DFT results

Within r2SCAN, YTiAu6 (Pmm2) is found to have a lattice constant a of 4.817 Å, a lattice constant b of 6.151 Å, a lattice constant c of 4.952 Å, a density of 14.92 g/cm³ and a mean distance to the nearest neighbour of 2.835 Å.